Simulation summary

LC-ωPBE-D3(BJ)/SMD//B3LYP-D4 with no outer waters run on aqueous conversion of [Ga(C6H19N4)(OH)(H2O)2]³⁺ (octahedral, singlet, ligand bound by 3 amine N, protonated at amine N) to [Ga(C6H18N4)(H2O)2]³⁺ (octahedral, singlet, ligand bound by 4 amine N), balanced by liquid water; ligand, in any protonation state: triethylenetetramine (remark: not checked against measurements) finished: standard Gibbs energy difference (products − reactants) at 25 °C = -5.2 kJ/mol
ωB97M-V/SMD//B3LYP-D4 with no outer waters run on aqueous conversion of [Fe(C4H2O4)(H2O)4]⁺ (octahedral, sextet, ligand bound by 2 carboxyl O) to [Fe(C4H3O4)(OH)(H2O)3]⁺ (octahedral, sextet, ligand bound by 2 carboxyl O, protonated at carboxyl O), balanced by liquid water; ligand, in any protonation state: maleate (remark: not checked against measurements) finished: standard Gibbs energy difference (products − reactants) at 25 °C = 6.3 kJ/mol
LC-ωPBE-D3(BJ)/SMD//B3LYP-D4 with no outer waters run on the aqueous conversion of [CeCl2(OH)(H2O)4]⁺ (pentagonal bipyramidal, singlet) to [CeCl2(OH)(H2O)5]⁺ (dodecahedral, singlet), balanced by liquid water (remark: not checked against measurements) finished: standard Gibbs energy difference (products − reactants) at 25 °C = 15.7 kJ/mol
LC-ωPBE-D3(BJ)/SMD//B3LYP-D4 with no outer waters run on aqueous conversion of [Cu(NH2OH)3(H2O)3]²⁺ (octahedral, doublet, ligand bound by 1 O on N and 2 amine N, protonated at O on N ×2 and amine N) to [Cu(NH2OH)3(H2O)2]²⁺ (square pyramidal, doublet, ligand bound by 1 O on N and 2 amine N, protonated at O on N ×2 and amine N), balanced by liquid water; ligand, in any protonation state: hydroxylamine (remark: not checked against measurements) finished: standard Gibbs energy difference (products − reactants) at 25 °C = -2.5 kJ/mol
r2SCAN-D4/SMD//B3LYP-D4 with no outer waters run on the aqueous conversion of [Sn(NH2OH)2(H2O)2]²⁺ (distorted seesaw, singlet, ligand bound by 2 O on N, protonated at amine N ×2) to [Sn(NH2OH)2(H2O)3]²⁺ (square pyramidal, singlet, ligand bound by 2 O on N, protonated at amine N ×2), balanced by liquid water; ligand, in any protonation state: hydroxylamine (remark: not checked against measurements) finished: standard Gibbs energy difference (products − reactants) at 25 °C = 1.7 kJ/mol
PBE0-D3(BJ)/SMD//B3LYP-D4 with no outer waters run on aqueous conversion of [Ca(C6H6O7)(H2O)5] (dodecahedral, singlet, ligand bound by 1 alcohol OH and 2 carboxyl O, protonated at carboxyl O and coordinated alcohol O) to [Ca(C6H6O7)(H2O)6] (capped octahedral, singlet, ligand bound by 1 carboxyl O, protonated at alcohol O and carboxyl O), balanced by liquid water; ligand, in any protonation state: citrate (remark: not checked against measurements) finished: standard Gibbs energy difference (products − reactants) at 25 °C = 13.9 kJ/mol
ωB97M-V/SMD//B3LYP-D4 with no outer waters run on the aqueous conversion of [Sn(SO4)(OH)(H2O)2]⁻ (distorted seesaw, singlet, ligand bound by 1 sulfuryl O) to [Sn(SO4)(OH)(H2O)]⁻ (trigonal pyramidal, singlet, ligand bound by 1 sulfuryl O), balanced by liquid water; ligand, in any protonation state: sulfate (remark: not checked against measurements) finished: standard Gibbs energy difference (products − reactants) at 25 °C = -8.8 kJ/mol
r2SCAN-D4/SMD//B3LYP-D4 with no outer waters run on aqueous conversion of [RuO2(H2PO4)(OH)(H2O)] (trigonal bipyramidal, singlet, ligand bound by 1 phosphoryl O, protonated at phosphoryl O ×2) to [RuO2(H2PO4)(OH)(H2O)] (trigonal bipyramidal, triplet, ligand bound by 1 phosphoryl O, protonated at phosphoryl O ×2), ligand, in any protonation state: phosphate (remark: not checked against measurements; a closed shell was kept, though an open one is lower) finished: standard Gibbs energy difference (products − reactants) at 25 °C = -4.9 kJ/mol
PBE0-D3(BJ)/SMD//B3LYP-D4 with no outer waters run on aqueous conversion of [Zr(C3H7NO2)(OH)4(H2O)] (distorted octahedral, singlet, ligand bound by 1 carboxyl O, protonated at amine N) to [Zr(C3H6NO2)(OH)3(H2O)] (octahedral, singlet, ligand bound by 1 amine N and 1 carboxyl O), balanced by liquid water; ligand, in any protonation state: β-alaninate (remark: not checked against measurements) finished: standard Gibbs energy difference (products − reactants) at 25 °C = -8.3 kJ/mol
LC-ωPBE-D3(BJ)/SMD//B3LYP-D4 with no outer waters run on the aqueous conversion of [Mo(HPO4)(H2O)5]⁺ (octahedral, quartet, ligand bound by 1 phosphoryl O, protonated at phosphoryl O) to [Mo(HPO4)(H2O)4]⁺ (octahedral, quartet, ligand bound by 2 phosphoryl O, protonated at phosphoryl O), balanced by liquid water; ligand, in any protonation state: phosphate (remark: not checked against measurements) finished: standard Gibbs energy difference (products − reactants) at 25 °C = 14.2 kJ/mol
ωB97M-V/SMD//B3LYP-D4 with 12 explicit outer waters and a learned potential's vibrations run on aqueous conversion of [Cd(SO4)2(H2O)4]²⁻ (octahedral, singlet, ligand bound by 2 sulfuryl O) to [Cd(SO4)2(H2O)5]²⁻ (pentagonal bipyramidal, singlet, ligand bound by 2 sulfuryl O), balanced by liquid water; ligand, in any protonation state: sulfate (remark: not checked against measurements; unsure by about 10 kJ/mol) finished: standard Gibbs energy difference (products − reactants) at 25 °C = 12.0 kJ/mol
r2SCAN-D4/SMD//B3LYP-D4 with no outer waters run on aqueous conversion of [Cd(C10H12N2O8)(H2O)]²⁻ (distorted pentagonal bipyramidal, singlet, ligand bound by 2 amine N and 4 carboxyl O) to [Cd(C10H12N2O8)]²⁻ (octahedral, singlet, ligand bound by 2 amine N and 4 carboxyl O), balanced by liquid water; ligand, in any protonation state: ethylenediaminetetraacetate (remark: not checked against measurements) finished: standard Gibbs energy difference (products − reactants) at 25 °C = 4.5 kJ/mol
r2SCAN-D4/SMD//B3LYP-D4 with no outer waters run on the aqueous conversion of [Zr(C4H4O5)(OH)2(H2O)2] (distorted pentagonal bipyramidal, singlet, ligand bound by 1 alcohol OH and 2 carboxyl O, protonated at coordinated alcohol O) to [Zr(C4H5O5)(OH)3(H2O)] (octahedral, singlet, ligand bound by 1 alcohol OH and 1 carboxyl O, protonated at carboxyl O and coordinated alcohol O), balanced by liquid water; ligand, in any protonation state: L-malate (remark: not checked against measurements) finished: standard Gibbs energy difference (products − reactants) at 25 °C = 6.8 kJ/mol
r2SCAN-D4/SMD//B3LYP-D4 with no outer waters run on aqueous conversion of [FeI(H2O)5]⁺ (octahedral, quintet) to [FeI(H2O)4]⁺ (trigonal bipyramidal, quintet), balanced by liquid water (remark: not checked against measurements) finished: standard Gibbs energy difference (products − reactants) at 25 °C = 6.7 kJ/mol
PBE0-D3(BJ)/SMD//B3LYP-D4 with no outer waters run on the aqueous conversion of [Cu(C6H6NO6)(H2O)2]⁻ (octahedral, doublet, ligand bound by 1 amine N and 3 carboxyl O) to [Cu(C6H6NO6)(H2O)2]⁻ (square pyramidal, doublet, ligand bound by 1 amine N and 2 carboxyl O), ligand, in any protonation state: nitrilotriacetate (remark: not checked against measurements) finished: standard Gibbs energy difference (products − reactants) at 25 °C = 12.5 kJ/mol
LC-ωPBE-D3(BJ)/SMD//B3LYP-D4 with no outer waters run on aqueous conversion of [Fe(C7H5O2)(H2O)5]²⁺ (octahedral, sextet, ligand bound by 1 carboxyl O) to [Fe(C7H6O2)(OH)(H2O)4]²⁺ (octahedral, sextet, ligand bound by 1 carboxyl O, protonated at carboxyl O), balanced by liquid water; ligand, in any protonation state: benzoate (remark: not checked against measurements) finished: standard Gibbs energy difference (products − reactants) at 25 °C = 1.4 kJ/mol